First-principles data

Q: What does r²SCAN give for cleavage along the (111) plane of Al₃Sc in Pm-3m (L12 structure, cut between atomic planes 2.36 Å apart, with Al and Sc outermost on both sides)?
A: The rigid separation energy (at a rigid opening of 1.4 Å) is 2.043 J/m², the rigid separation energy (at a rigid opening of 1.9 Å) is 2.444 J/m², the rigid separation energy (at a rigid opening of 2.6 Å) is 2.691 J/m², the rigid separation energy (at a rigid opening of 3.6 Å) is 2.803 J/m² and the rigid separation energy (rigidly separated, far apart) is 2.836 J/m².